Simulation summary

Sr3Al2Ge4(110) slab (space group C2/m), film thickness 11.8 Å / DFT-HSE06 / computed E_gap: 0.00 eV
Mn2Ga5, (100) thin film, thickness ≈ 9 Å, Al substituted for the outermost Ga / DFT-PBEsol / work function Φ: 4.16 eV